Computed values

HSE06-D3(BJ)//r2SCAN+rVV10 with a CCSD(T) cluster correction predicts that the reaction H2O → OH* + H* (dissociative adsorption) on bare siloxane-terminated α-quartz SiO2(0001) (1.44 nm² supercell) (remark: r2SCAN+rVV10 missed its lab check on barriers; may be largely strain; the products lie above the transition state; the saddle covers only part of the step) has a forward barrier from the adsorbed state of 1.77 eV and an energy of the activated complex with the isolated reactants taken as zero of 1.59 eV.
PBEsol + Boltzmann transport with a constant relaxation time gives spinel CuRh2S4 (r2SCAN-relaxed structure) (remark: the same calculation in r2SCAN missed its lab check on Hall coefficients for a constant mean free path; the mean Hall coefficient's sign depends on the scattering that is assumed) an ordinary Hall coefficient for ω_cτ ≪ 1 at 295 K (R_H < 0 for electrons) of -1.24 ×10⁻¹⁰ m³/C.
harmonic transition-state theory on r2SCAN+rVV10//rev-vdW-DF2 gives the reaction Ru(C2H5)Cp(CO)2* → Ru(cyclo[CCHCHCHCH])(C2H5)(CO)2* + H* on Ru(10-15) precovered with 8.9 NH per nm² (surface cell area 1.69 nm²) (remark: the same calculation in rev-vdW-DF2 missed its lab check on clean surfaces' barriers; may be too fast, as any rise to the separated fragments isn't counted) a lg(k_fwd/s⁻¹) at 200 °C of 3.7, a lg(k_fwd/s⁻¹) at 300 °C of 5.4, a lg(k_fwd/s⁻¹) at 400 °C of 6.7 and a log10(s_r) at 300 °C, with s_r the reactive sticking coefficient without blocking by the layer of 0.0.
rev-vdW-DF2 predicts that a parallel bilayer of SnSe2 on GaSe sliding from AbbA BcA to AbbA CaB stacking (sites lettered from the bottom, anions in capitals, strained to a common lattice) (remark: not checked against measurements) has a lattice const. of 3.809 angstrom, a Δ(V_vac,top − V_vac,bottom) of 77.5 mV and a switchable 2D polarization (half the absolute change in out-of-plane dipole moment per unit area) of 0.343 pC/m.
r2SCAN+rVV10//rev-vdW-DF2 predicts that the reaction Ir(acac)3* → Ir(CH3C(O)CC(CH3)O)(acac)2* + H* on Ir(111) precovered with 1.9 acac per nm² (1.61 nm² cell, acac: acetylacetonate) (remark: the same calculation in rev-vdW-DF2 missed its lab check on clean surfaces' barriers; the barrier may be too high, as the path starts above the reactants' lowest state) has a reaction barrier measured from the adsorbed reactant of 0.38 eV.
r2SCAN meta-GGA predicts that the recoil ejection of SiCl3 from the surface of initially clean Si(100)-p(2×2) (asymmetric dimers) with 10.2 Cl/nm² added (whole SiCl3 group kicked along the outward surface normal, 1 Si–Si bond to the surface, group's Si atom 1.03 Å below the topmost atom, 1.18 nm² cell, 0 K) (remark: this method missed its lab check on differences between elements' cohesive energies) has a neutral SiCl3 removal energy at frozen geometry of 2.59 eV.
r2SCAN ΔSCF predicts that an In atom (neighbours O at 2.12, 2.25, 2.26, 2.28 and 2.30 Å; H at 1.90 Å; nearest metal Ga at 2.99 Å; 1.9 Å from the defect) at interstitial H (charge -1; as H on metal; nearest metals In at 1.9 Å, In at 1.9 Å, Zn at 2.9 Å, Ga at 3.1 Å and Zn at 3.7 Å) in amorphous InGaZnO4 (cooled at 270 K/ps) (remark: not checked against measurements; a learned potential made the glass; usually not the lowest form at this charge; without the cell's charged background, about 0.2 eV higher per unit of positive charge) has an In 3d XPS binding energy shift vs. the mean over In atoms in the defect-free film of 0.21 eV.
LC-ωPBE-D3(BJ)/SMD//B3LYP-D4 with no outer waters predicts that the aqueous half-reaction [Mn(OH)3(H2O)3] + H⁺ + e⁻ ⇌ [Mn(OH)2(H2O)3] + H2O (remark: the same calculation in ωB97M-V/SMD missed its lab check; the method's mean absolute error on like measurements is 0.44 V) has an E° vs SHE of 0.72 V.